With DFT (PBEsol), we obtain for a (111) film of Ag (slab thickness of about 12 Å) an a-axis length of 2.867 angstrom, a mean NN distance of 2.867 angstrom and a thickness excluding van der Waals radii of 9.376 angstrom. With DFT (r2SCAN), we obtain for Pb incorporated on the Ag sublattice (8-fold site) in beta-Ag2Te (space group P21/c) (12.5% Pb-doped) an a-axis length of 8.014 angstrom, a b of 4.519 angstrom, a unit cell dimension c of 9.374 angstrom, a mean dopant–neighbour distance over the 8 closest atoms of 3.234 angstrom and a lattice volume change on a per-atom basis of 6.966 %. With DFT (PBE), we obtain for Ti incorporated on the In sublattice in orthorhombic InSb (space group Cmc21) (doped with 6.25% titanium and biaxially strained by +3.6% in the (11-20) plane) an a-axis length of 4.564 angstrom, a b of 8.365 angstrom, a unit cell dimension c of 7.946 angstrom, a mean dopant–neighbour distance over the 4 closest atoms of 2.772 angstrom and a lattice volume change on a per-atom basis of -0.650 %. Calculations on rhombohedral AlAsBBi (space group R3m) with DFT (PBEsol) yield an a-axis length of 3.925 angstrom, a unit cell dimension c of 19.60 angstrom, a density ρ of 6.128 g/cm^3, a mean NN distance of 2.249 angstrom and a smallest interatomic separation of 2.077 angstrom. Calculations on monoclinic MoSe4Ta (space group C2/m) with PBE+D3(BJ) yield an a-axis length of 25.76 angstrom, a b of 3.351 angstrom, a unit cell dimension c of 5.821 angstrom, a density ρ of 8.039 g/cm^3, a mean NN distance of 2.553 angstrom and a ∠(a, c) of the conventional cell of 102.9 °. Calculations on Mo substituting for Ta in Ta2NbC3 (space group P-3m1) (1 in 8) with DFT (PBEsol) yield an a-axis length of 3.138 angstrom, a unit cell dimension c of 7.683 angstrom, a mean dopant–neighbour distance over the 6 closest atoms of 2.221 angstrom and a lattice volume change on a per-atom basis of -0.563 %. Calculations on rhombohedral ordered In0.5Ga0.5P0.5As0.5 (space group R3m) (at a (0001) biaxial strain of +1.5%, indices referred to the ordered structure's axes) with DFT (LDA) yield an a-axis length of 4.095 angstrom and a unit cell dimension c of 19.80 angstrom. With DFT (PBEsol), we obtain for vanadium incorporated on the Mo sublattice (site 1 of 2) in monoclinic ordered W0.5Mo0.5Si2 (space group P2) (1-in-6 replacement) an a-axis length of 6.551 angstrom, a b of 4.583 angstrom, a unit cell dimension c of 7.945 angstrom, a mean dopant–neighbour distance over the 10 closest atoms of 2.577 angstrom and a lattice volume change on a per-atom basis of -0.458 %.